Computed values

Mg3HfPd4 in P4/mmm, (110) surface, 9.2 Å film by DFT-r2SCAN → theoretical bandgap 0.0 eV